Computed values

[B3LYP-D4/C-PCM] first saddle point along the reaction coordinate for Si–O cleavage by OH⁻ in water (SiO2 modeled as a SiF3-OSi(OH)3 cluster), 6 further explicit waters, etchant at 1 mol/L, associative path; at this point: Si-O forms: d(Si–O) for the bond to the leaving group = 1.576 Å, absolute value of the imaginary frequency = 52 cm⁻¹, r(Si–O, forming) = 2.809 Å, angle between the forming bond and the leaving-group bond = 80 degrees
[B3LYP-D4/C-PCM] third transition state for neutral hydrolysis of the Si-O bond of Si(OH)2F-OSiH3, a cluster model of SiO2, in pure water, 2 further explicit waters, in pure water, associative path; at this point: H transfer: d(Si–O) for the bond to the leaving group = 1.816 Å, absolute value of the imaginary frequency = 422 cm⁻¹